Calculated properties

According to WC, La2YIn3S6 [C2/m] ((010) biaxial strain, ε = +2.25%) has a calculated band-gap energy of 1.44 eV. According to RS-DDH, Ba2ZnWO6 [Fm-3m] has a calculated band-gap energy of 4.80 eV. According to r²SCAN, In5As3S3 [Pmm2] ((010) biaxial strain, ε = +2.4%) has a calculated band-gap energy of 0.65 eV. At the HSE06 level, LuScMn4C4 [F222] (+1.2% biaxial strain in the (001) plane) shows a calculated band-gap energy of 0.00 eV. At the HSE06 level, ordered Sb2Se0.5Te2.5 [Imm2] (at a pressure of 1.5 GPa) shows a calculated band-gap energy of 0.00 eV. At the HISS level, Ca4SbBr5 [C2/m] (ε_[010] = +3%, uniaxial) shows a calculated band-gap energy of 2.64 eV. At the HSE06 level, ZrNbCAs [P3m1] shows a calculated band-gap energy of 0.00 eV. According to TPSS, Cd4SnTe5 [R-3m] has a calculated band-gap energy of 0.00 eV. At the TM level, B-Ta2O5 [C2/c] (+2.25% uniaxial strain along [100]) shows a calculated band-gap energy of 3.12 eV. When unstrained Ta2O5 (phase not stated) is measured, the band gap is 4.0 eV. At the PBEsol level, VSn [P6/mmm] shows a calculated band-gap energy of 0.00 eV. According to B3PW91, ordered Ga0.75Al0.25P0.25As0.75 [P3m1] has a calculated band-gap energy of 2.06 eV. According to sX-LDA, LaAuSb [P63/mmc] has a calculated band-gap energy of 0.00 eV.